wurtzite AlN in P63mc, Mn on Al's site, charge +2, spin 1, about C3v symmetry, nucleus: Al with 4 N at 1.89 Å, 5.02 Å from the atom with the most spin / PBEsol on HSE06 geometries (remark: the isotropic part lacks core polarization) / a_iso(²⁷Al) -0.48 MHz / axial part b of the aluminum-27 hyperfine interaction (A∥ = A_iso + 2b) 0.15 MHz